* NiRh₃Mg₄ (#166), tin-for-magnesium substitution (Sn_Mg) (next to 3 Ni and 5 Rh), 1 in every 16 substituted: N12 DOS within ~0.4 eV of E_F 0.504 states/eV per atom
* Sc2RuZn4 (P4/nmm): TM DOS within ~0.4 eV of E_F 0.285 states/eV per atom
* Ga2Al2N3P (R3m), (11-20) surface, 6.5 Å film: DFT (r2SCAN) ionisation energy 5.11 eV
* ZrTl₂Br₆, film, in (001) orientation,, with a thickness of about 12 Å, orientation given in the ordered crystal's own axes: DFT (LDA) theoretical bandgap 2.36 eV
* TiHf₅C₆ (#164): TM DOS within ~0.4 eV of E_F 0.148 states/eV per atom
* GaInTe₅ (#36): BEEF-vdW (remark: doubtful: it includes the strain energy of another functional's geometry) formation energy -0.21 eV per atom
* In₂Pd₄ZrHf (#187), neutral vacant palladium site (Va_Pd) (next to 3 Hf, 3 In, 4 Pd and 1 Zr), 32-atom supercell, elemental reference states: hybrid DFT (HSE06) (remark: doubtful: it includes the strain energy of another functional's geometry) formation energy E_f 1.45 eV
* Zn₃Ni₂Pd₂(100) surface (#166), slab thickness = 10.0 Å: DFT-PBEsol specific surface energy 2.08 J m⁻²